| compound | symmetry | functional | excess enthalpy over a mechanical mixture of Cm GeSi4 and Cm CSi4 [meV atom⁻¹] | harmonic mean of the directional hole effective masses [m_0] |
|---|---|---|---|---|
| CGe3Si16 | P1 | PBE | 26.60 | 0.216 |